DFT (r2SCAN) gives cleavage along the (100) plane of iridium monosilicide (No. 62) (MnP structure, setting with c > a > b) (remark: this method missed its lab check; leaves out plastic flow and lattice trapping) a Griffith fracture toughness K_Ic (min. over crack front orientations) of 1.33 MPa m^0.5 and a Griffith K_Ic for the toughest crack-front direction of 1.41 MPa m^0.5.